Compound & Space group & Case & Functional & Remark & Result \\
\hline
B19 TiAu & - & -3% biaxial strain in the (100) plane & PET-OMat-S (machine-learned potential) & without LO-TO splitting & maximum zone-center phonon frequency (no LO-TO splitting) 230 cm^-1 \\
BaSrF$_{2}$ & C2/m & - & r2SCAN meta-GGA & - & maximum zone-centre phonon frequency ω$_{max}$ of the modelled cell 282.5 cm^-1 \\
InAlSeS & P3m1 & - & DFT-LDA & - & cell volume per atom 24.3 A^3/atom \\
Zr$_{4}$Nb$_{4}$SnGe$_{3}$ & Amm2 & - & r2SCAN meta-GGA & - & ΔE$_{f}$ -0.68 eV atom⁻¹ \\
PdTe$_{2}$ & P-3m1 & - & BEEF-vdW & - & electronic density of states near the Fermi level (within about 0.4 eV) 0.529 states/eV per atom \\
L12 TiCo$_{3}$ & - & -0.75% biaxial strain in the (001) plane & r2SCAN meta-GGA & doubtful & electronic density of states near the Fermi level (within about 0.2 eV) 0.808 states/eV per atom; ⟨v$_{F}$⟩ 2.844 10⁵ m/s; spin polarization around the Fermi energy -92.33 %; largest atomic spin magnetic moment 1.327 μB; strain-induced change in total energy 0.503 meV per atom; mean in-plane stress (negative in compression) -0.974 GPa \\
Y$_{2}$ScInN$_{4}$ & Cmmm & - & PET-MAD-S 1.6+D3(BJ) (machine-learned potential) & - & ΔE$_{f}$ -1.58 eV atom⁻¹ \\
Sc2PbTiO6 & R3 & +3.6% biaxial strain in the (0001) plane, other dimensions held & DFT (PBEsol) & - & total (electronic + ionic) dielectric constant 46.1 \\
ZnTaVO$_{6}$ & P1 & +2% biaxial strain in the (001) plane & DFT (PBEsol) & - & total (electronic + ionic) dielectric constant 15.1 \\
FeCo2PdN & P4/mmm & - & PBEsol+DMFT & - & largest persistent d-electron local moment in the paramagnet 2.517 μB; largest instantaneous d-shell magnetic moment 2.761 μB \\
Ta3Cr & P4/mmm & - & SevenNet-l3i5 (machine-learned potential) & without LO-TO splitting & maximum zone-center phonon frequency (no LO-TO splitting) 233 cm^-1 \\
BaSr$_{3}$H$_{4}$N$_{4}$ & Imm2 & - & DFT (PBEsol) & - & minimum optical phonon frequency ω$_{min}$ at the Γ point (imaginary modes negative) 88.55 cm^-1 \\
AlNbO$_{4}$ & P2$_{1}$2$_{1}$2 & - & HSE06 hybrid DFT & - & computed E$_{g}$^dir 4.096 eV \\
In$_{2}$GaAlP$_{3}$Sb & Cm & +1% biaxial strain in the (001) plane & optB88-vdW & doubtful: the gap is so narrow that the bands may be crossed or inverted & computed E$_{g}$^dir 0.141 eV \\
Sc$_{3}$AlO & P6$_{3}$/mmc & - & r2SCAN+rVV10 & - & electronic density of states near the Fermi level (within about 0.2 eV) 0.974 states/eV per atom \\
SrCaAuSb & F-43m & on the lattice of SrCaAuBi & N12 & - & computed E$_{g}$^dir 0.251 eV \\